Formula, Symmetry, System, Functional, Remark, Result
tetragonal InSb, P4/mmm, lattice parameters set to BiSb values, PBEsol, -, DOS near EF (about ±0.2 eV) 0.591 states/eV per atom
trigonal B2NAs, P-3m1, lattice parameters set to B2NP values, LDA, -, DOS near EF (about ±0.2 eV) 0.183 states/eV per atom
rock-salt ZrB, -, -, PBE, -, DOS near EF (about ±0.2 eV) 0.594 states/eV per atom; mean magnitude of the group velocity on the Fermi surface 6.364 10⁵ m/s; Hill-averaged shear modulus GH 83.34 GPa; Young's modulus (Voigt–Reuss–Hill average) 213.1 GPa; C11 360.6 GPa; C12 60.59 GPa
hexagonal BiTaTe4, P-6m2, uniaxial strain ε = -2.25% along [11-20], optB88-vdW, -, DOS near EF (about ±0.2 eV) 0.866 states/eV per atom
tetragonal PtCd2Zn, P4/mmm, -, LAK, -, DOS near EF (about ±0.2 eV) 0.312 states/eV per atom; mean magnitude of the group velocity on the Fermi surface 10.54 10⁵ m/s
tetragonal Ba2CeMoSe6, P4/mmm, -, PBEsol, -, DOS near EF (about ±0.2 eV) 0.524 states/eV per atom
orthorhombic Pt3Cd3Ge2, Pmm2, -, PBE, -, DOS near EF (about ±0.2 eV) 0.345 states/eV per atom
tetragonal MoO2, P42/mnm, lattice parameters set to PbO2 values, PBEsol, -, DOS near EF (about ±0.2 eV) 0.332 states/eV per atom; spin polarization around the Fermi energy 99.71 %; largest local magnetic moment (spin contribution) 1.881 μ_B
IrCo2Ga3, P4/mmm, at 6 GPa, PBE, -, DOS near EF (about ±0.2 eV) 0.385 states/eV per atom; spin polarization around the Fermi energy 27.62 %; largest local magnetic moment (spin contribution) 0.321 μ_B
monoclinic SiC, Cm, -, rSCAN, -, DOS near EF (about ±0.2 eV) 0.146 states/eV per atom
RuCoNiAl6, P3m1, on the lattice of RuCoNiSi6, PBE, -, DOS near EF (about ±0.2 eV) 0.464 states/eV per atom
rhombohedral CoAg, R-3m, -, LDA, -, DOS near EF (about ±0.2 eV) 1.213 states/eV per atom; mean magnitude of the group velocity on the Fermi surface 3.024 10⁵ m/s; spin polarization around the Fermi energy -74.73 %; largest local magnetic moment (spin contribution) 1.624 μ_B
tetragonal Sr2MnSnO6, P4/mmm, -, PBEsol, not the ground state; doubtful, DOS near EF (about ±0.2 eV) 0.119 states/eV per atom; spin polarization around the Fermi energy 93.50 %
SnPbGe2, Pmm2, +3% shear strain between [010] and [100], PBEsol, -, DOS near EF (about ±0.2 eV) 0.194 states/eV per atom; mean magnitude of the group velocity on the Fermi surface 5.649 10⁵ m/s; strain-induced change in total energy 1.257 meV/atom; shear stress τ 0.443 GPa
tetragonal BaCaCd2O4, P4/mmm, -, r²SCAN, -, DOS near EF (about ±0.2 eV) 0.072 states/eV per atom
rock-salt VC, Fm-3m, -, r²SCAN, -, DOS near EF (about ±0.2 eV) 0.532 states/eV per atom; mean magnitude of the group velocity on the Fermi surface 4.968 10⁵ m/s